{"formula": "ZnSnO3", "sg": "R32", "case": "started as R3", "xc": "GGA-PBEsol", "energy relative to the R32 structure [meV/atom]": 0.000}